First-principles data

- single Mg adatom on Si(111) with one CH3 on each top Si atom, no reaction with the surface: HSE06+D3(BJ)//r²SCAN+rVV10 (remark: the same calculation in r2SCAN+rVV10 missed its lab check) energy released on adsorbing a free atom from vacuum (positive if exothermic) 0.22 eV